Compound; Case; Theory; Remark; Result
α-cristobalite SiO2(101) with 4.9 Q³ silanols/nm²; "Mo atom (in Cl4Mo; bonded to 4 Cl, and to O of the surface) of the adsorbed product of the step O-H* + MoCl5 → O-MoCl4* + HCl, adsorption density 0.61 nm⁻²"; r2SCAN+rVV10; the product may have lower forms; "shortest Mo-Cl bond distance 2.25 Å; longest Mo–Cl bond length 2.39 Å; adsorbate–surface Mo–O bond length 1.79 Å; Δz above the uppermost heavy atom of the adsorbate-free surface 1.4 Å"
bare Co(0001); "Mo atom (in Cl4Mo; bonded to 4 Cl, and to 5 Co of the surface) of reacted MoCl5 (split into Cl4Mo (on Co) and Cl (on Co)), coverage 1.19 per nm²"; r2SCAN+rVV10; other products may be lower; "shortest Mo-Cl bond distance 2.41 Å; longest Mo–Cl bond length 2.51 Å; min. Mo-Co bond length (to surface) 2.20 Å; d_max(Mo–Co_surf) 3.08 Å; Δz above the uppermost heavy atom of the adsorbate-free surface 2.0 Å"
β-Si3N4(0001) with 6.0 NH2 and 6.0 NH per nm²; "Mo atom (in Cl4Mo; bonded to 4 Cl, and to N of the surface) of the adsorbed product of the step N-H* + MoCl5 → N-MoCl4* + HCl, coverage 0.67 per nm²"; r2SCAN+rVV10; the product may have lower forms; "shortest Mo-Cl bond distance 2.34 Å; longest Mo–Cl bond length 2.38 Å; adsorbate–surface Mo–N bond length 1.72 Å; Δz above the uppermost heavy atom of the adsorbate-free surface 1.7 Å"